First-principles data

hexagonal Na3Sr3GaP4 (P63mc, no. 186), for T = 600 K; r2SCAN+rVV10; median mean free path of heat-carrying phonons 15 nm; median vg (heat carriers) 2.7 km s⁻¹; κ-weighted median phonon relaxation time 5.3 ps
monoclinic ZnMnTi(PO4)3 (Cc, no. 9), for T = 300 K; r2SCAN+U; median mean free path of heat-carrying phonons 0.83 nm; median vg (heat carriers) 1.7 km s⁻¹; κ-weighted median phonon relaxation time 0.52 ps